RbCuZrS₃ in P2₁/m | r2SCAN+rVV10 (remark: the crystal is unstable) | decomposition energy for release of solid S: 1.69 eV per S atom
In3GaS4 in Cm | r²SCAN (remark: the crystal is unstable) | decomposition energy for release of solid S: 1.38 eV per S atom
perovskite CaZrS₃ in Pnma | r²SCAN (remark: the crystal is unstable) | decomposition energy for release of solid S: 0.80 eV per S atom
KCuSc₂S₄ in Cmcm | r2SCAN+rVV10 (remark: the crystal is unstable) | decomposition energy for release of solid S: 0.87 eV per S atom
1T-ZrS₂ | r²SCAN | decomposition energy for release of solid S: 1.39 eV per S atom | weight loss as sulfur in the first decomposition step: 8.3 %
sulvanite Cu3VS4 in P-43m | r2SCAN+rVV10 | decomposition energy for release of solid S: 0.94 eV per S atom | weight loss as sulfur in the first decomposition step: 23.1 %
Yb₂GeS₄ in P2₁/m | r²SCAN (remark: the crystal is unstable) | decomposition energy for release of solid S: 0.02 eV per S atom
Cu₄TiS₄ in I4̄2m | r²SCAN | decomposition energy for release of solid S: 0.90 eV per S atom | weight loss as sulfur in the first decomposition step: 14.9 %
NaInAl2S4 in P4/mcc | r²SCAN (remark: the crystal is unstable) | decomposition energy for release of solid S: 1.39 eV per S atom
Sr₂Sc₂S₅ in Cmcm | r2SCAN+rVV10 (remark: the crystal is unstable) | decomposition energy for release of solid S: 1.44 eV per S atom
AlGeS in R3̄m | r²SCAN (remark: the crystal is unstable) | decomposition energy for release of solid S: 2.00 eV per S atom
Ba₂HfS₄ in I4/mmm | r2SCAN+rVV10 | decomposition energy for release of solid S: 2.31 eV per S atom | weight loss as sulfur in the first decomposition step: 2.8 %
BaY₂S₄ in Cmcm | r2SCAN+rVV10 (remark: the crystal is unstable) | decomposition energy for release of solid S: 3.25 eV per S atom
Rb₂CuTaS₄ in Fddd | r2SCAN+rVV10 | decomposition energy for release of solid S: 1.26 eV per S atom | weight loss as sulfur in the first decomposition step: 5.1 %
RbScS₂ in R3̄m | r2SCAN+rVV10 | decomposition energy for release of solid S: 3.72 eV per S atom | weight loss as sulfur in the first decomposition step: 8.2 %
LaYS₃ in Cmcm | r²SCAN | decomposition energy for release of solid S: 2.29 eV per S atom | weight loss as sulfur in the first decomposition step: 2.5 %
NaInS2 in R-3m | r2SCAN+rVV10 | decomposition energy for release of solid S: 1.69 eV per S atom | weight loss as sulfur in the first decomposition step: 19.1 %
ZrSnS₃ in Pnma | r2SCAN+rVV10 | decomposition energy for release of solid S: 1.12 eV per S atom | weight loss as sulfur in the first decomposition step: 10.5 %
chalcopyrite CuGaS₂ | r2SCAN+rVV10 | decomposition energy for release of solid S: 1.26 eV per S atom | weight loss as sulfur in the first decomposition step: 20.3 %